formula	symmetry	system	method	remark	result
4H-SiC	-	sulfur-titanium pair (S<sub>C</sub>–Ti<sub>Si</sub>), ground-state configuration in each charge state	HSE06 hybrid DFT	not checked against measurements	transition level above valence band (+2/+1) 1.91 eV; pressure coefficient of the transition level's height above the valence band (+2/+1) 9 meV/GPa; pressure coefficient of the transition level's depth below the conduction band (+2/+1) -6 meV/GPa
Si<sub>2</sub>CN<sub>4</sub>	Aea2	substitutional bismuth impurity at the silicon site	DD-RSH-CAM	spin-orbit coupling matters here, and is left out; this method missed its lab check	transition level above valence band (0/-1) 2.47 eV; transition level below conduction band (0/-1) 4.98 eV
β-Ga2O3	C2/m	Ge on Ga's site next to Mg on Ga's site, in its lowest form at each charge	DD-r2SCAN	not checked against measurements	transition level above valence band (+1/0) 1.13 eV; pressure coefficient of the transition level's height above the valence band (+1/0) -11 meV/GPa; pressure coefficient of the transition level's depth below the conduction band (+1/0) 55 meV/GPa
platinum adatom on free-standing single-layer 1T-HfSe<sub>2</sub>	-	-	rev-vdW-DF2	such values missed their lab check	transition level above valence band (0/-1) 0.65 eV; transition level below conduction band (0/-1) -0.08 eV; transition level relative to the vacuum level (0/-1) -5.04 eV
monoclinic HfO<sub>2</sub>	-	silicon-silicon pair (Si<sub>Hf</sub>–Si<sub>Hf</sub>), ground-state configuration in each charge state	r2SCAN meta-GGA	not checked against measurements	transition level above valence band (+1/0) 0.25 eV; pressure coefficient of the transition level's height above the valence band (+1/0) 4 meV/GPa; pressure coefficient of the transition level's depth below the conduction band (+1/0) 2 meV/GPa
GaAlSb<sub>2</sub> (gallium aluminum antimonide)	P-4m2	substitutional tin impurity at the aluminum site, ordered phase of the alloy	r2SCAN+rVV10 with HSE06 band edges + a hydrogenic model with r2SCAN's band mass	spin-orbit coupling matters here, and is left out; not converged with the cell's size; this method missed its lab check	transition level above valence band (+1/0) 1.08 eV; transition level below conduction band (+1/0) 0.01 eV
substrate-free 1L-GaTe with one adsorbed Al atom	-	-	HSE06 hybrid DFT	the same atoms are lower as another defect; such values missed their lab check	transition level above valence band (+1/0) 1.63 eV; transition level below conduction band (+1/0) 0.54 eV; transition level relative to the vacuum level (+1/0) -4.10 eV
Co interstitial in a-WO<sub>3</sub>	-	averaged over the lowest-energy site in each cell	r2SCAN+rVV10 on r2SCAN geometries	not checked against measurements; a learned potential made the glass	transition level above valence band (+3/+2) 0.97 eV
α-Al<sub>2</sub>O<sub>3</sub>	-	substitutional chlorine impurity at the oxygen site, N↑ − N↓ equivalent to 1 μB at q = 0 and 0 μB at q = -1	HSE06 hybrid DFT	one charge is never the lowest (negative U)	transition level above valence band (0/-1) 7.24 eV; transition level below conduction band (0/-1) 0.87 eV
cubic BAs	-	substitutional iron impurity at the boron site, N↑ − N↓ equivalent to 5 μB at q = 0 and 4 μB at q = -1	DD-r2SCAN	the spin is unsure	transition level above valence band (0/-1) 0.67 eV; transition level below conduction band (0/-1) 1.21 eV
Sc adatom on free-standing monolayer 2H-MoSe<sub>2</sub>	-	-	HSE06 hybrid DFT	the defect holds the carrier little better than the perfect sheet does; the same atoms are lower as another defect; such values missed their lab check	transition level above valence band (0/-1) 2.10 eV; transition level below conduction band (0/-1) -0.13 eV; transition level relative to the vacuum level (0/-1) -3.62 eV
rhombohedral YOF	R-3m	substitutional erbium impurity at the yttrium site	HSE06 hybrid DFT	the carriers may be the host's own; a charge may not be stable; the host's gap may be too narrow; 4f levels left out	transition level above valence band (0/-1) 6.32 eV; transition level below conduction band (0/-1) 0.32 eV